Calculated properties

crystal	space group	functional	result
TmTbGeI₂	P3m1, no. 156	r2SCAN+rVV10	me* 0.32 m0
ZnPbBr₄	I4₁/amd, no. 141	r2SCAN+rVV10 shifted to the HSE06 gap	n∞ 2.07; electronic contribution to the dielectric constant 4.31; index of refraction at 589 nm 2.17; optical birefringence (λ → ∞) 0.013; birefringence at a wavelength of 589 nm 0.003; Abbe number 15